First-principles data

Compound  Functional  net energy change on hopping [eV]  Activation energy for migration [eV]
S migration from O via Si⁴⁺ to S substituting for O in amorphous SiO$_{2}$ (model E, site 31, Si–O–Si angles 120° and 120°)  DFT-HSE06  -0.800  1.31